Relaxed structures from a DFT study of the reaction Si2H5* → SiH(SiH3)* + H* (decomposition of an adsorbed fragment; the group's H moves to a surface Ge atom that is bonded to its site, and its Si atom bonds to a surface Ge atom that is bonded to its site) at neighbouring atoms of two dimers in one row (Ge-Si2H5 and Ge-H) on otherwise clean Ge(001)-2×1

They can include metastable forms and reference structures, such as a clean host or a free molecule. Learned potentials proposed many of the starting structures, and made any amorphous part.

A slab (Ge112H38Si2), relaxed in r2SCAN+rVV10 with the first 64 atoms held:
152
Lattice="16.001 0 0 0 16.001 0 0 0 27.5" pbc="T T F"
H 2 0.829 6
H 6 0.829 6
H 10.001 0.829 6
H 14.001 0.829 6
H 2 3.171 6
H 6 3.171 6
H 10.001 3.171 6
H 14.001 3.171 6
H 2 4.829 6
H 6 4.829 6
H 10.001 4.829 6
H 14.001 4.829 6
H 2 7.171 6
H 6 7.171 6
H 10.001 7.171 6
H 14.001 7.171 6
H 2 8.83 6
H 6 8.83 6
H 10.001 8.83 6
H 14.001 8.83 6
H 2 11.172 6
H 6 11.172 6
H 10.001 11.172 6
H 14.001 11.172 6
H 2 12.83 6
H 6 12.83 6
H 10.001 12.83 6
H 14.001 12.83 6
H 2 15.172 6
H 6 15.172 6
H 10.001 15.172 6
H 14.001 15.172 6
Ge 2 2 7
Ge 6 2 7
Ge 10.001 2 7
Ge 14.001 2 7
Ge 2 6 7
Ge 6 6 7
Ge 10.001 6 7
Ge 14.001 6 7
Ge 2 10.001 7
Ge 6 10.001 7
Ge 10.001 10.001 7
Ge 14.001 10.001 7
Ge 2 14.001 7
Ge 6 14.001 7
Ge 10.001 14.001 7
Ge 14.001 14.001 7
Ge 0 2 8.414
Ge 4 2 8.414
Ge 8.001 2 8.414
Ge 12.001 2 8.414
Ge 0 6 8.414
Ge 4 6 8.414
Ge 8.001 6 8.414
Ge 12.001 6 8.414
Ge 0 10.001 8.414
Ge 4 10.001 8.414
Ge 8.001 10.001 8.414
Ge 12.001 10.001 8.414
Ge 0 14.001 8.414
Ge 4 14.001 8.414
Ge 8.001 14.001 8.414
Ge 12.001 14.001 8.414
Ge 4.054 0.003 9.817
Ge 7.982 -0.001 9.821
Ge 12.063 0 9.822
Ge 15.986 0.001 9.822
Ge 4.015 4.001 9.828
Ge 7.942 4 9.829
Ge 12.009 3.996 9.827
Ge 15.935 4 9.824
Ge 4.064 7.998 9.821
Ge 7.992 8.005 9.833
Ge 12.06 8.002 9.826
Ge 15.989 8 9.825
Ge 4.013 11.999 9.824
Ge 7.943 12 9.82
Ge 12.026 12.002 9.817
Ge 15.94 12 9.823
Ge 2.027 0.003 11.143
Ge 10.029 0.01 11.14
Ge 1.965 4.003 11.145
Ge 2.035 7.999 11.144
Ge 1.969 11.997 11.147
Ge 9.984 11.987 11.128
Ge 9.972 4.009 11.157
Ge 10.04 7.991 11.165
Ge 6.018 0.016 11.315
Ge 14.03 0.007 11.326
Ge 5.973 4.015 11.336
Ge 13.966 4.004 11.329
Ge 6.024 7.987 11.328
Ge 14.03 7.991 11.325
Ge 5.975 11.99 11.323
Ge 13.974 11.995 11.329
Ge 1.995 2.001 12.533
Ge 10.003 1.994 12.545
Ge 1.996 6.001 12.539
Ge 1.999 9.998 12.538
Ge 9.979 10.018 12.534
Ge 1.995 14.002 12.529
Ge 10 13.991 12.496
Ge 9.968 5.993 12.553
Ge 5.989 2.008 12.787
Ge 13.995 2.004 12.791
Ge 6.02 6.003 12.818
Ge 13.976 5.997 12.797
Ge 5.985 9.989 12.782
Ge 13.998 9.989 12.785
Ge 5.957 14.011 12.752
Ge 14.01 14.005 12.778
Ge 8.056 14.007 14.044
Ge 3.905 1.878 14.128
Ge 11.912 1.885 14.141
Ge 0.081 2.131 14.128
Ge 8.067 2.176 14.134
Ge 0.072 5.867 14.125
Ge 8.117 5.944 14.141
Ge 3.916 6.134 14.13
Ge 11.888 6.14 14.135
Ge 11.912 9.794 14.121
Ge 3.912 9.863 14.137
Ge 8.087 9.93 14.073
Ge 0.082 10.12 14.126
Ge 0.087 13.871 14.127
Ge 3.9 14.134 14.129
Ge 11.911 14.147 14.094
Ge 0.982 0.003 14.914
Ge 9.006 0.076 14.929
Ge 3.008 4.009 14.916
Ge 10.987 4.014 14.91
Ge 0.978 7.99 14.918
Ge 3.015 11.995 14.91
Ge 11.189 11.969 14.9
Ge 8.713 11.985 15.256
Ge 8.782 7.969 15.378
Ge 3.374 0.007 15.744
Ge 0.616 4.001 15.741
Ge 8.606 4.044 15.726
Ge 0.624 11.995 15.736
Ge 11.4 15.997 15.741
Ge 3.37 7.994 15.752
Ge 11.34 7.981 15.776
H 8.36 12.052 16.75
H 6.479 9.084 17.314
Si 7.702 8.251 17.49
H 7.292 6.951 18.087
H 9.999 10.337 18.11
Si 9.243 9.319 18.89
H 10.212 8.323 19.411
H 8.594 10.005 20.039

A slab (Ge112H38Si2), relaxed in r2SCAN+rVV10 with the first 64 atoms held:
152
Lattice="16.001 0 0 0 16.001 0 0 0 27.5" pbc="T T F"
H 2 0.829 6
H 6 0.829 6
H 10.001 0.829 6
H 14.001 0.829 6
H 2 3.171 6
H 6 3.171 6
H 10.001 3.171 6
H 14.001 3.171 6
H 2 4.829 6
H 6 4.829 6
H 10.001 4.829 6
H 14.001 4.829 6
H 2 7.171 6
H 6 7.171 6
H 10.001 7.171 6
H 14.001 7.171 6
H 2 8.83 6
H 6 8.83 6
H 10.001 8.83 6
H 14.001 8.83 6
H 2 11.172 6
H 6 11.172 6
H 10.001 11.172 6
H 14.001 11.172 6
H 2 12.83 6
H 6 12.83 6
H 10.001 12.83 6
H 14.001 12.83 6
H 2 15.172 6
H 6 15.172 6
H 10.001 15.172 6
H 14.001 15.172 6
Ge 2 2 7
Ge 6 2 7
Ge 10.001 2 7
Ge 14.001 2 7
Ge 2 6 7
Ge 6 6 7
Ge 10.001 6 7
Ge 14.001 6 7
Ge 2 10.001 7
Ge 6 10.001 7
Ge 10.001 10.001 7
Ge 14.001 10.001 7
Ge 2 14.001 7
Ge 6 14.001 7
Ge 10.001 14.001 7
Ge 14.001 14.001 7
Ge 0 2 8.414
Ge 4 2 8.414
Ge 8.001 2 8.414
Ge 12.001 2 8.414
Ge 0 6 8.414
Ge 4 6 8.414
Ge 8.001 6 8.414
Ge 12.001 6 8.414
Ge 0 10.001 8.414
Ge 4 10.001 8.414
Ge 8.001 10.001 8.414
Ge 12.001 10.001 8.414
Ge 0 14.001 8.414
Ge 4 14.001 8.414
Ge 8.001 14.001 8.414
Ge 12.001 14.001 8.414
Ge 4.017 -0.001 9.831
Ge 7.944 0.001 9.832
Ge 12.007 0.004 9.829
Ge 15.933 0 9.825
Ge 4.053 3.996 9.815
Ge 7.982 4.001 9.818
Ge 12.067 3.997 9.816
Ge 15.987 4 9.821
Ge 4.013 8.003 9.822
Ge 7.947 8.002 9.821
Ge 12.029 8.004 9.813
Ge 15.942 8.002 9.822
Ge 4.064 12.002 9.823
Ge 7.992 11.997 9.834
Ge 12.055 11.998 9.829
Ge 15.986 12.002 9.826
Ge 1.965 -0.001 11.145
Ge 2.028 4 11.143
Ge 10.033 3.981 11.126
Ge 1.97 8.003 11.147
Ge 9.992 8.026 11.126
Ge 2.032 12.006 11.143
Ge 10.036 12.011 11.172
Ge 9.972 15.996 11.167
Ge 6.016 3.979 11.31
Ge 14.031 3.991 11.323
Ge 5.975 8.013 11.319
Ge 13.975 8.009 11.327
Ge 6.026 12.013 11.332
Ge 14.026 12.011 11.328
Ge 5.977 15.988 11.341
Ge 13.963 15.998 11.33
Ge 1.991 2.002 12.532
Ge 1.997 6 12.533
Ge 10.024 6.008 12.458
Ge 1.993 10.006 12.532
Ge 1.994 14.003 12.542
Ge 9.986 2.012 12.551
Ge 9.969 9.985 12.55
Ge 9.966 14.009 12.561
Ge 5.953 5.99 12.736
Ge 5.992 1.995 12.796
Ge 13.984 1.998 12.792
Ge 14.01 5.997 12.769
Ge 5.983 10.008 12.788
Ge 13.991 10.01 12.789
Ge 6.023 13.998 12.821
Ge 13.969 14.004 12.8
Ge 8.087 6.001 13.955
Ge 8.076 1.841 14.141
Ge 0.075 1.866 14.126
Ge 3.901 2.12 14.126
Ge 11.898 2.127 14.137
Ge 11.912 5.837 14.079
Ge 3.907 5.866 14.134
Ge 0.084 6.123 14.124
Ge 0.079 9.877 14.123
Ge 3.902 10.136 14.131
Ge 8.075 10.068 14.103
Ge 11.904 10.203 14.133
Ge 3.916 13.865 14.13
Ge 11.884 13.858 14.146
Ge 0.067 14.13 14.125
Ge 8.117 14.055 14.153
Ge 0.976 3.992 14.919
Ge 3.011 8.002 14.909
Ge 11.19 8.012 14.89
Ge 0.974 12.007 14.916
Ge 3.005 15.989 14.914
Ge 10.982 15.993 14.902
Ge 8.956 3.97 15.018
Ge 8.708 7.983 15.252
Ge 8.803 12.032 15.384
Ge 3.373 3.99 15.743
Ge 0.618 8 15.731
Ge 3.365 12.003 15.748
Ge 0.614 15.997 15.739
Ge 8.61 15.968 15.723
Ge 11.412 4.012 15.755
Ge 11.35 12.018 15.796
H 8.062 4.364 16.807
H 8.085 11.989 16.752
Si 7.892 7.513 17.44
H 6.419 7.735 17.415
Si 8.265 5.273 18.029
H 9.652 5.024 18.486
H 8.487 8.362 18.506
H 7.293 4.757 19.026

A slab (Ge112H38Si2), relaxed in r2SCAN+rVV10 with the first 64 atoms held:
152
Lattice="16.001 0 0 0 16.001 0 0 0 27.5" pbc="T T F"
H 2 0.829 6
H 6 0.829 6
H 10.001 0.829 6
H 14.001 0.829 6
H 2 3.171 6
H 6 3.171 6
H 10.001 3.171 6
H 14.001 3.171 6
H 2 4.829 6
H 6 4.829 6
H 10.001 4.829 6
H 14.001 4.829 6
H 2 7.171 6
H 6 7.171 6
H 10.001 7.171 6
H 14.001 7.171 6
H 2 8.83 6
H 6 8.83 6
H 10.001 8.83 6
H 14.001 8.83 6
H 2 11.172 6
H 6 11.172 6
H 10.001 11.172 6
H 14.001 11.172 6
H 2 12.83 6
H 6 12.83 6
H 10.001 12.83 6
H 14.001 12.83 6
H 2 15.172 6
H 6 15.172 6
H 10.001 15.172 6
H 14.001 15.172 6
Ge 2 2 7
Ge 6 2 7
Ge 10.001 2 7
Ge 14.001 2 7
Ge 2 6 7
Ge 6 6 7
Ge 10.001 6 7
Ge 14.001 6 7
Ge 2 10.001 7
Ge 6 10.001 7
Ge 10.001 10.001 7
Ge 14.001 10.001 7
Ge 2 14.001 7
Ge 6 14.001 7
Ge 10.001 14.001 7
Ge 14.001 14.001 7
Ge 0 2 8.414
Ge 4 2 8.414
Ge 8.001 2 8.414
Ge 12.001 2 8.414
Ge 0 6 8.414
Ge 4 6 8.414
Ge 8.001 6 8.414
Ge 12.001 6 8.414
Ge 0 10.001 8.414
Ge 4 10.001 8.414
Ge 8.001 10.001 8.414
Ge 12.001 10.001 8.414
Ge 0 14.001 8.414
Ge 4 14.001 8.414
Ge 8.001 14.001 8.414
Ge 12.001 14.001 8.414
Ge 4.018 -0.001 9.831
Ge 7.945 0.002 9.833
Ge 12.007 0.004 9.829
Ge 15.934 0 9.825
Ge 4.053 3.996 9.815
Ge 7.981 4 9.818
Ge 12.066 3.996 9.816
Ge 15.986 3.999 9.821
Ge 4.012 8.003 9.822
Ge 7.946 8.002 9.82
Ge 12.029 8.004 9.813
Ge 15.942 8.002 9.822
Ge 4.064 12.002 9.823
Ge 7.992 11.996 9.835
Ge 12.055 11.998 9.829
Ge 15.986 12.002 9.826
Ge 2.028 3.999 11.143
Ge 10.032 3.978 11.125
Ge 1.969 8.002 11.146
Ge 9.992 8.021 11.125
Ge 2.033 12.005 11.143
Ge 1.965 15.999 11.145
Ge 10.036 12.007 11.174
Ge 9.973 15.995 11.167
Ge 13.964 -0.001 11.33
Ge 6.016 3.979 11.31
Ge 14.03 3.992 11.323
Ge 5.974 8.013 11.319
Ge 13.975 8.009 11.327
Ge 6.026 12.014 11.332
Ge 14.026 12.013 11.327
Ge 5.977 15.989 11.341
Ge 1.991 2 12.532
Ge 1.997 5.999 12.532
Ge 10.023 6.003 12.455
Ge 1.993 10.004 12.532
Ge 1.995 14.001 12.541
Ge 9.986 2.01 12.551
Ge 9.969 9.979 12.552
Ge 9.967 14.007 12.558
Ge 5.953 5.99 12.736
Ge 5.992 1.996 12.797
Ge 13.984 1.999 12.792
Ge 14.009 5.999 12.768
Ge 5.982 10.009 12.788
Ge 13.993 10.012 12.788
Ge 6.023 13.999 12.821
Ge 13.97 14.007 12.798
Ge 8.087 6.001 13.954
Ge 8.077 1.842 14.142
Ge 0.075 1.867 14.126
Ge 3.902 2.123 14.126
Ge 11.898 2.137 14.138
Ge 11.909 5.848 14.075
Ge 3.906 5.868 14.132
Ge 0.083 6.125 14.124
Ge 0.08 9.879 14.123
Ge 3.902 10.138 14.132
Ge 8.075 10.069 14.104
Ge 11.909 10.214 14.135
Ge 3.916 13.868 14.13
Ge 11.884 13.872 14.142
Ge 0.068 14.132 14.125
Ge 8.119 14.058 14.152
Ge 10.981 0.004 14.904
Ge 0.977 3.994 14.916
Ge 3.01 8.004 14.909
Ge 11.19 8.025 14.886
Ge 0.975 12.009 14.917
Ge 3.006 15.992 14.915
Ge 8.955 3.972 15.021
Ge 8.709 7.983 15.251
Ge 8.801 12.035 15.382
Ge 3.372 3.993 15.742
Ge 0.618 8.001 15.732
Ge 3.366 12.005 15.748
Ge 0.614 15.999 15.739
Ge 8.608 15.97 15.724
Ge 11.413 4.024 15.755
Ge 11.347 12.03 15.79
H 8.055 4.368 16.802
H 8.086 11.99 16.751
Si 7.911 7.519 17.447
H 6.443 7.768 17.449
Si 8.26 5.272 18.029
H 9.641 5.006 18.493
H 8.54 8.353 18.506
H 7.277 4.763 19.019

A slab (Ge112H40Si2), relaxed in r2SCAN+rVV10 with the first 64 atoms held:
154
Lattice="16.001 0 0 0 16.001 0 0 0 27.5" pbc="T T F"
H 2 0.829 6
H 6 0.829 6
H 10.001 0.829 6
H 14.001 0.829 6
H 2 3.171 6
H 6 3.171 6
H 10.001 3.171 6
H 14.001 3.171 6
H 2 4.829 6
H 6 4.829 6
H 10.001 4.829 6
H 14.001 4.829 6
H 2 7.171 6
H 6 7.171 6
H 10.001 7.171 6
H 14.001 7.171 6
H 2 8.83 6
H 6 8.83 6
H 10.001 8.83 6
H 14.001 8.83 6
H 2 11.172 6
H 6 11.172 6
H 10.001 11.172 6
H 14.001 11.172 6
H 2 12.83 6
H 6 12.83 6
H 10.001 12.83 6
H 14.001 12.83 6
H 2 15.172 6
H 6 15.172 6
H 10.001 15.172 6
H 14.001 15.172 6
Ge 2 2 7
Ge 6 2 7
Ge 10.001 2 7
Ge 14.001 2 7
Ge 2 6 7
Ge 6 6 7
Ge 10.001 6 7
Ge 14.001 6 7
Ge 2 10.001 7
Ge 6 10.001 7
Ge 10.001 10.001 7
Ge 14.001 10.001 7
Ge 2 14.001 7
Ge 6 14.001 7
Ge 10.001 14.001 7
Ge 14.001 14.001 7
Ge 0 2 8.414
Ge 4 2 8.414
Ge 8.001 2 8.414
Ge 12.001 2 8.414
Ge 0 6 8.414
Ge 4 6 8.414
Ge 8.001 6 8.414
Ge 12.001 6 8.414
Ge 0 10.001 8.414
Ge 4 10.001 8.414
Ge 8.001 10.001 8.414
Ge 12.001 10.001 8.414
Ge 0 14.001 8.414
Ge 4 14.001 8.414
Ge 8.001 14.001 8.414
Ge 12.001 14.001 8.414
Ge 4.02 0 9.83
Ge 7.946 0.003 9.829
Ge 12.01 0.004 9.826
Ge 15.94 0.001 9.823
Ge 4.057 3.997 9.818
Ge 7.988 3.996 9.819
Ge 12.063 3.995 9.82
Ge 15.981 4.001 9.828
Ge 4.016 8.002 9.824
Ge 7.959 8.001 9.823
Ge 12.029 8.003 9.813
Ge 15.943 8 9.824
Ge 4.059 12.001 9.824
Ge 7.98 12.002 9.82
Ge 12.044 11.999 9.826
Ge 15.981 12 9.829
Ge 1.969 0.001 11.144
Ge 2.029 4.002 11.144
Ge 10.031 3.99 11.134
Ge 1.971 8 11.147
Ge 9.999 8.01 11.134
Ge 2.028 12.002 11.146
Ge 9.974 0.006 11.162
Ge 10.011 11.998 11.151
Ge 13.97 0.009 11.325
Ge 6.025 3.986 11.313
Ge 14.023 4.006 11.337
Ge 5.983 8.007 11.315
Ge 13.977 7.995 11.329
Ge 6.026 12.008 11.33
Ge 14.012 11.995 11.328
Ge 5.98 15.996 11.34
Ge 1.996 2.002 12.532
Ge 2.004 6 12.539
Ge 10.071 5.995 12.47
Ge 1.997 10.002 12.536
Ge 9.997 9.996 12.516
Ge 1.998 14.003 12.537
Ge 9.962 14.004 12.522
Ge 9.986 2.01 12.558
Ge 5.983 5.995 12.748
Ge 5.999 2.002 12.799
Ge 13.991 2.003 12.797
Ge 13.982 6.003 12.804
Ge 5.994 10 12.784
Ge 13.995 9.996 12.792
Ge 6.017 14 12.809
Ge 14.007 14.004 12.774
Ge 8.13 6.024 13.954
Ge 0.084 1.872 14.128
Ge 3.907 2.127 14.126
Ge 11.908 2.165 14.15
Ge 3.924 5.868 14.132
Ge 11.877 5.892 14.117
Ge 0.082 6.129 14.126
Ge 0.083 9.866 14.132
Ge 8.108 10.001 14.073
Ge 11.873 9.994 14.079
Ge 3.912 10.131 14.129
Ge 3.917 13.87 14.128
Ge 11.898 13.983 14.074
Ge 0.082 14.13 14.132
Ge 8.119 14.092 14.13
Ge 8.081 1.869 14.154
Ge 10.955 0.063 14.937
Ge 0.985 4.002 14.918
Ge 3.021 7.998 14.915
Ge 0.982 11.998 14.915
Ge 3.012 15.996 14.916
Ge 8.982 3.992 15.026
Ge 8.764 7.969 15.305
Ge 11.269 7.956 15.309
Ge 8.711 12.024 15.321
Ge 11.207 11.994 15.336
Ge 0.62 0.002 15.742
Ge 3.381 3.996 15.743
Ge 0.629 7.994 15.742
Ge 3.374 12.002 15.742
Ge 8.578 15.981 15.74
Ge 11.43 4.041 15.77
H 8.041 4.339 16.796
H 11.749 7.987 16.773
H 8.213 11.983 16.778
H 11.763 12.015 16.77
H 6.209 7.598 17.163
Si 7.681 7.483 17.366
Si 8.146 5.276 18.01
H 9.529 5.109 18.516
H 8.075 8.36 18.502
H 7.171 4.71 18.977

A slab (Ge112H38Si2), relaxed in r2SCAN+rVV10 with the first 64 atoms held:
152
Lattice="16.001 0 0 0 16.001 0 0 0 27.5" pbc="T T F"
H 2 0.829 6
H 6 0.829 6
H 10.001 0.829 6
H 14.001 0.829 6
H 2 3.171 6
H 6 3.171 6
H 10.001 3.171 6
H 14.001 3.171 6
H 2 4.829 6
H 6 4.829 6
H 10.001 4.829 6
H 14.001 4.829 6
H 2 7.171 6
H 6 7.171 6
H 10.001 7.171 6
H 14.001 7.171 6
H 2 8.83 6
H 6 8.83 6
H 10.001 8.83 6
H 14.001 8.83 6
H 2 11.172 6
H 6 11.172 6
H 10.001 11.172 6
H 14.001 11.172 6
H 2 12.83 6
H 6 12.83 6
H 10.001 12.83 6
H 14.001 12.83 6
H 2 15.172 6
H 6 15.172 6
H 10.001 15.172 6
H 14.001 15.172 6
Ge 2 2 7
Ge 6 2 7
Ge 10.001 2 7
Ge 14.001 2 7
Ge 2 6 7
Ge 6 6 7
Ge 10.001 6 7
Ge 14.001 6 7
Ge 2 10.001 7
Ge 6 10.001 7
Ge 10.001 10.001 7
Ge 14.001 10.001 7
Ge 2 14.001 7
Ge 6 14.001 7
Ge 10.001 14.001 7
Ge 14.001 14.001 7
Ge 0 2 8.414
Ge 4 2 8.414
Ge 8.001 2 8.414
Ge 12.001 2 8.414
Ge 0 6 8.414
Ge 4 6 8.414
Ge 8.001 6 8.414
Ge 12.001 6 8.414
Ge 0 10.001 8.414
Ge 4 10.001 8.414
Ge 8.001 10.001 8.414
Ge 12.001 10.001 8.414
Ge 0 14.001 8.414
Ge 4 14.001 8.414
Ge 8.001 14.001 8.414
Ge 12.001 14.001 8.414
Ge 4.019 0 9.829
Ge 7.944 0.002 9.828
Ge 12.009 0.004 9.825
Ge 15.94 0.001 9.821
Ge 4.055 3.996 9.817
Ge 7.986 3.997 9.817
Ge 12.063 3.996 9.82
Ge 15.982 4.001 9.826
Ge 4.016 8.002 9.823
Ge 7.96 8.003 9.828
Ge 12.029 8.005 9.817
Ge 15.943 8 9.823
Ge 4.06 12.002 9.823
Ge 7.982 12.001 9.825
Ge 12.043 11.998 9.829
Ge 15.981 12.001 9.827
Ge 1.969 0.002 11.144
Ge 2.029 4.002 11.143
Ge 10.03 3.992 11.133
Ge 1.972 8.001 11.146
Ge 10.004 8.018 11.147
Ge 2.028 12.004 11.144
Ge 9.974 0.007 11.16
Ge 10.015 12.001 11.163
Ge 13.971 0.009 11.321
Ge 6.021 3.983 11.31
Ge 14.025 4.003 11.332
Ge 5.98 8.006 11.316
Ge 13.978 7.993 11.328
Ge 6.024 12.008 11.331
Ge 14.015 11.996 11.327
Ge 5.978 15.996 11.338
Ge 1.994 2.003 12.531
Ge 2.003 6 12.538
Ge 10.061 6.002 12.477
Ge 1.995 10.003 12.532
Ge 9.97 10.003 12.547
Ge 1.998 14.004 12.536
Ge 9.953 14.005 12.531
Ge 9.984 2.012 12.551
Ge 5.978 5.99 12.744
Ge 5.998 2 12.798
Ge 13.99 2.001 12.793
Ge 13.986 5.998 12.8
Ge 5.983 9.998 12.784
Ge 14 9.996 12.789
Ge 6.013 14.002 12.808
Ge 14.009 14.005 12.771
Ge 8.118 6.019 13.959
Ge 0.081 1.87 14.127
Ge 8.082 1.863 14.149
Ge 3.907 2.124 14.125
Ge 11.905 2.153 14.138
Ge 3.921 5.864 14.132
Ge 11.887 5.875 14.115
Ge 0.082 6.124 14.124
Ge 0.084 9.865 14.129
Ge 8.075 10.003 14.1
Ge 11.894 9.991 14.095
Ge 3.905 10.129 14.128
Ge 3.915 13.868 14.128
Ge 11.909 13.965 14.08
Ge 0.082 14.13 14.129
Ge 8.108 14.096 14.134
Ge 10.962 0.046 14.921
Ge 0.982 3.998 14.92
Ge 3.018 7.994 14.914
Ge 0.978 11.998 14.913
Ge 3.009 15.994 14.914
Ge 8.981 3.987 15.022
Ge 11.283 7.946 15.316
Ge 8.762 7.966 15.304
Ge 8.701 12.029 15.325
Ge 11.224 11.988 15.376
Ge 0.618 0 15.741
Ge 3.38 3.993 15.742
Ge 0.625 7.991 15.738
Ge 3.37 12 15.742
Ge 8.587 15.982 15.741
Ge 11.432 4.023 15.761
H 8.045 4.327 16.79
H 8.186 12.003 16.776
H 6.205 7.578 17.168
Si 7.678 7.47 17.364
Si 8.15 5.263 18.005
H 9.534 5.095 18.507
H 8.073 8.343 18.503
H 7.178 4.693 18.972

A slab (Ge112H40Si2), relaxed in r2SCAN+rVV10 with the first 64 atoms held:
154
Lattice="16.001 0 0 0 16.001 0 0 0 27.5" pbc="T T F"
H 2 0.829 6
H 6 0.829 6
H 10.001 0.829 6
H 14.001 0.829 6
H 2 3.171 6
H 6 3.171 6
H 10.001 3.171 6
H 14.001 3.171 6
H 2 4.829 6
H 6 4.829 6
H 10.001 4.829 6
H 14.001 4.829 6
H 2 7.171 6
H 6 7.171 6
H 10.001 7.171 6
H 14.001 7.171 6
H 2 8.83 6
H 6 8.83 6
H 10.001 8.83 6
H 14.001 8.83 6
H 2 11.172 6
H 6 11.172 6
H 10.001 11.172 6
H 14.001 11.172 6
H 2 12.83 6
H 6 12.83 6
H 10.001 12.83 6
H 14.001 12.83 6
H 2 15.172 6
H 6 15.172 6
H 10.001 15.172 6
H 14.001 15.172 6
Ge 2 2 7
Ge 6 2 7
Ge 10.001 2 7
Ge 14.001 2 7
Ge 2 6 7
Ge 6 6 7
Ge 10.001 6 7
Ge 14.001 6 7
Ge 2 10.001 7
Ge 6 10.001 7
Ge 10.001 10.001 7
Ge 14.001 10.001 7
Ge 2 14.001 7
Ge 6 14.001 7
Ge 10.001 14.001 7
Ge 14.001 14.001 7
Ge 0 2 8.414
Ge 4 2 8.414
Ge 8.001 2 8.414
Ge 12.001 2 8.414
Ge 0 6 8.414
Ge 4 6 8.414
Ge 8.001 6 8.414
Ge 12.001 6 8.414
Ge 0 10.001 8.414
Ge 4 10.001 8.414
Ge 8.001 10.001 8.414
Ge 12.001 10.001 8.414
Ge 0 14.001 8.414
Ge 4 14.001 8.414
Ge 8.001 14.001 8.414
Ge 12.001 14.001 8.414
Ge 4.021 0 9.829
Ge 7.941 0.001 9.826
Ge 12.014 0.004 9.823
Ge 15.942 0 9.821
Ge 4.055 3.996 9.815
Ge 7.998 4.001 9.829
Ge 12.049 4.002 9.832
Ge 15.989 3.997 9.82
Ge 4.015 8 9.825
Ge 7.948 8.001 9.823
Ge 12.027 7.999 9.82
Ge 15.942 8 9.821
Ge 4.052 12.006 9.815
Ge 7.993 11.999 9.828
Ge 12.037 11.996 9.831
Ge 15.989 12.004 9.82
Ge 1.971 0 11.143
Ge 9.974 0.001 11.15
Ge 2.031 4.001 11.143
Ge 1.97 8.002 11.145
Ge 9.986 8.005 11.135
Ge 2.029 12.005 11.146
Ge 10.026 4.039 11.187
Ge 10.018 11.966 11.188
Ge 13.974 0.003 11.322
Ge 6.022 3.982 11.304
Ge 14.032 3.992 11.315
Ge 5.978 8.006 11.323
Ge 13.981 7.994 11.328
Ge 6.016 12.025 11.304
Ge 14.023 12.004 11.306
Ge 5.979 15.995 11.34
Ge 2.001 2.001 12.53
Ge 10.004 2.01 12.545
Ge 2 6.001 12.535
Ge 1.995 10.003 12.534
Ge 2 14.004 12.537
Ge 9.964 14.002 12.52
Ge 10.04 6.055 12.57
Ge 10.002 9.944 12.566
Ge 5.976 5.976 12.746
Ge 5.975 10.032 12.747
Ge 5.999 2.001 12.794
Ge 14.009 1.997 12.787
Ge 14.004 5.975 12.773
Ge 14.012 10.018 12.763
Ge 6.017 14 12.806
Ge 14.014 13.999 12.771
Ge 8.06 10.02 14.05
Ge 0.092 1.868 14.129
Ge 8.084 1.855 14.146
Ge 3.91 2.126 14.127
Ge 11.926 2.132 14.133
Ge 3.918 5.865 14.124
Ge 11.932 5.903 14.117
Ge 8.06 6.021 14.06
Ge 0.081 6.125 14.12
Ge 0.08 9.869 14.125
Ge 11.925 9.98 14.079
Ge 3.913 10.135 14.12
Ge 3.919 13.866 14.128
Ge 11.906 13.964 14.072
Ge 0.087 14.127 14.132
Ge 8.123 14.09 14.127
Ge 10.963 0.038 14.938
Ge 0.986 4.001 14.914
Ge 3.026 8 14.904
Ge 0.981 11.995 14.918
Ge 3.015 15.993 14.915
Ge 9.039 3.953 14.952
Ge 8.713 12.02 15.313
Ge 11.211 11.974 15.331
Ge 8.104 8.028 15.459
Ge 11.923 7.954 15.455
Ge 0.623 -0.001 15.744
Ge 3.379 3.998 15.741
Ge 11.44 4.019 15.726
Ge 0.626 7.994 15.733
Ge 3.374 11.998 15.742
Ge 8.581 15.971 15.745
H 6.804 7.992 16.29
H 13.201 7.982 16.318
H 8.218 11.977 16.77
H 11.766 12.011 16.765
Si 10.013 8.038 16.877
H 10.022 9.345 17.602
H 8.966 5.206 17.805
Si 9.727 6.317 18.442
H 11.004 5.779 18.971
H 8.913 6.843 19.569
